Simulation summary

AM05 run on tetragonal W-Pd-Sn compound WPd12Sn3 (P4/mmm), neutral Pd vacancy (site 3 of 5), calculated in a cell of 32 atoms finished: near-Fermi-level density of states (DOS, window half-width ≈ 0.4 eV) = 0.534 states/eV per atom
mBEEF run on tetragonal CaCo2SiGe (I4mm), neutral N interstitial, calculated in a cell of 25 atoms finished: near-Fermi-level density of states (DOS, window half-width ≈ 0.4 eV) = 0.432 states/eV per atom
r2SCAN+SOC run on HfGe2 (C2/c), Ta substituting for Hf, 1 in 10 finished: near-Fermi-level density of states (DOS, window half-width ≈ 0.4 eV) = 0.316 states/eV per atom
HSE06 run on monoclinic yttrium manganese germanide (Y3Mn2Ge7) (P2/m), neutral Ge-on-Mn antisite, calculated in a cell of 24 atoms finished: near-Fermi-level density of states (DOS, window half-width ≈ 0.4 eV) = 0.385 states/eV per atom
optB88-vdW run on infinite-layer SrCuO2 (P4/mmm) finished: near-Fermi-level density of states (DOS, window half-width ≈ 0.4 eV) = 0.205 states/eV per atom
PBEsol run on tetragonal Hf-Cr-Al compound HfCrAl6 (P4/mmm), neutral Cr vacancy, calculated in a cell of 32 atoms finished: near-Fermi-level density of states (DOS, window half-width ≈ 0.4 eV) = 0.374 states/eV per atom, electron spin polarization in an energy window around EF = 5.73 %, cell spin magnetic moment = 3.62 μB, largest atomic spin magnetic moment = 1.852 μB
PBEsol run on hexagonal hafnium tantalum germanide (Hf3Ta2Ge3) (P6_3/mcm), neutral Ta vacancy, calculated in a cell of 32 atoms finished: near-Fermi-level density of states (DOS, window half-width ≈ 0.4 eV) = 0.522 states/eV per atom
MVS run on Mn5Si3-type pentatitanium trisilicide finished: near-Fermi-level density of states (DOS, window half-width ≈ 0.4 eV) = 0.627 states/eV per atom
r2SCAN+D3(BJ)-ATM run on triclinic Zr10Mo10B2C13 (P-1), two solute atoms near each other finished: near-Fermi-level density of states (DOS, window half-width ≈ 0.4 eV) = 0.427 states/eV per atom
PBEsol run on trigonal Ir-Cu-Al compound Ir2Cu3Al3 (P3m1) finished: near-Fermi-level density of states (DOS, window half-width ≈ 0.4 eV) = 0.377 states/eV per atom
PBEsol run on Ba5Pd2Au (Fmmm) (remark: doubtful: it relaxed to a cell whose proportions differ from the given one's by over 8%) finished: near-Fermi-level density of states (DOS, window half-width ≈ 0.4 eV) = 0.728 states/eV per atom
PBEsol run on cubic Ta-Cr compound TaCr2 (Fd-3m), Bi incorporated on the Ta sublattice, site fraction 1/8 finished: near-Fermi-level density of states (DOS, window half-width ≈ 0.4 eV) = 1.006 states/eV per atom